Crystal, System, Theory, WBI(W–O_leaving)
first intermediate in W–O bond rupture by aqueous HF2⁻ attack on a WO2(OH)–OWO2OH cluster representing WO3, "3 further explicit waters, etchant at 1 mol/L, a path on which the metal first binds the new group; at this point: with the bond whole and a new group other than water on the metal", ωB97M-V/SMD//B3LYP-D4, 0.85